InSe₃Y (R3m) | HSE06+D3(BJ) (remark: doubtful: it includes the strain energy of another functional's geometry) | formation energy: -1.4 eV per atom
Ga2GeSe (I-42d) | MS-PBEl | computed band gap: 0.5 eV
AlHfNSc₂ (P4/mmm) | DFT (LDA) | formation energy: -1.2 eV per atom
CdSnSSe (R-3m) | DFT-PBEsol | volume: 23 Å³ per atom
NbRu₆Si₄W (I4/mmm), external pressure of 4 GPa | PET-OMat-S (machine-learned potential) (remark: without LO-TO splitting) | highest zone-center phonon: 409 cm⁻¹
AgCa (Cmcm) | DFT-r2SCAN | lowest optical phonon at the zone centre (negative if imaginary): 76.90 cm⁻¹
Fe₂OsP₈Ru (C2/m), +2% uniaxial deformation along [001], cell otherwise fixed | SevenNet-0+D3(BJ) (machine-learned potential) | energy relative to the unstrained cell: 6.209 meV/atom | uniaxial stress, positive in tension: 7.442 GPa
C₂CsInS₆ (R-3) | DFT-r2SCAN (remark: without LO-TO splitting) | highest zone-center phonon: 903 cm⁻¹